Cs1 Nb3 O10 Sr2 (P4/mmm), Mo replacing Nb (MoNb) (6-fold site), 1 of 6 replaced; RS-DDH; calculated largest energy gap near the Fermi level: 1.078 eV; calculated gap between the highest occupied and lowest unoccupied levels: 0.000 eV
Al2 La1 Y1(110) surface (P4/mmm), 15.5 Å slab; DFT (r2SCAN); mean NN distance: 3.142 angstrom; film thickness measured between the outermost atomic centers: 13.85 angstrom; minimum nearest-neighbour distance: 3.078 angstrom
Bi3 Ca5 O12 (P-62m), neutral Ca vacancy (VCa) (7-fold site), relative to the pure elements, supercell of 40 atoms; DFT (r2SCAN); defect formation enthalpy ΔHf: 6.28 eV
Cd5 Mg3 Se8 (Pm), neutral Se vacancy (VSe) (site 4 of 6), simulation box of 32 atoms; DFT (r2SCAN); mean radial displacement of the defect's first coordination shell (positive outward): -0.237 angstrom; largest host-atom relaxation distance: 0.741 angstrom
Ca1 Cl2 I2 Rb2 (I4/mmm); OFR2; calculated smallest direct gap: 4.337 eV
B2 In2 P1 Sb3 (P-4m2); DFT-PBEsol; D(E) averaged from about 0.4 eV below to about 0.4 eV above EF: 0.135 states/eV per atom
As1 Au1 Bi1(001) surface (P213), 9.8 Å slab; BLYP; D(E) averaged from about 0.2 eV below to about 0.2 eV above EF: 0.333 states/eV per atom
Y2TeSe (P4mm), (110) surface, 14.5 Å film; WC; electron work function: 2.80 eV
Zr4TaN4 (I4/m), (001) surface, 6.9 Å film; DFT (r2SCAN); D(E) averaged from about 0.2 eV below to about 0.2 eV above EF: 0.473 states/eV per atom
Ca1 Ge1 Pd1 (P21/c); DFT-PBEsol; K0: 67 GPa
Al9 Ba1 Fe2 (P6/mmm), Mn replacing Fe (MnFe), with 25% manganese; PBEsol+DMFT; maximum dynamically screened moment of a d shell in the paramagnetic state: 0.981 μ_B; maximum instantaneous local moment of a d shell: 2.050 μ_B
H4 K1 Rb3 (Pm-3m), neutral H vacancy (VH) (next to 6 Rb), relative to the pure elements, supercell of 32 atoms; r²SCAN+D3(BJ)-ATM; defect formation enthalpy ΔHf: 1.09 eV
Hf1 Sb1 Ti2(010) surface (Cmcm), 10.0 Å slab; r²SCAN+D3(BJ)-ATM; electron work function: 3.20 eV
Ga1 Ge2 Ir1(110) surface (Cmcm), 10.7 Å slab; DFT-PBEsol; electron work function: 4.51 eV
calcium nitride(001) surface (C2/m), 15.1 Å slab; hybrid DFT (HSE06) (remark: doubtful: the gap is so narrow that the bands may be crossed or inverted); calculated smallest direct gap: 0.360 eV; vs lab value: bulk Ca3N2 (α, anti-bixbyite, Ia-3): band gap = 1.55 eV
Ga2 Mg1 (Fd-3m), neutral Ga vacancy (VGa), 48-atom supercell, Ga-rich conditions; r²SCAN+SOC (remark: doubtful); defect formation enthalpy ΔHf: -0.33 eV
Ga1 Ge1 Pt2 Sr1(100) surface (P4/nmm), 6.5 Å slab; hybrid DFT (HSE06); electron work function: 3.66 eV
Ge2 La3 Ni2(100) surface (Immm), 6.4 Å slab; PET-OMat-S (machine-learned potential); surface energy γ: 0.97 J m⁻²
Mg2Cd3HgS6 (Cm), As substituting for S (next to 3 Cd and 1 Mg), 1 in 18; BEEF-vdW (remark: doubtful: it includes the strain energy of another functional's geometry); energy of substitution: 2.63 eV
As1 C2 Hf4 Te1(11-20) surface (P-6m2), 6.9 Å slab; rev-vdW-DF2 (remark: doubtful: it includes the strain energy of another functional's geometry); surface energy γ: 2.12 J m⁻²
GdAlO3 (Imma), N substituting for O (5-fold site), 1 in 24; DFT-PBEsol; net spin magnetisation per cell: 57 μ_B; largest local magnetic moment (spin contribution): 6.912 μ_B
Co1 Ge1 Hf1 (P-62c); DFT (r2SCAN); D(E) averaged from about 0.4 eV below to about 0.4 eV above EF: 0.405 states/eV per atom
Au1 Ga2(111) surface (Fm-3m), 10.5 Å slab; PET-MAD-S 1.6 (machine-learned potential); surface energy γ: 0.75 J m⁻²
L12 TaRh3 (Pm-3m), Cr replacing Ta (CrTa), 1 of 8 replaced; DFT (r2SCAN) (remark: doubtful: the run may have ended in a false, metastable or unconverged electronic or spin state); net spin magnetisation per cell: 0.001 μ_B; largest local magnetic moment (spin contribution): 0.003 μ_B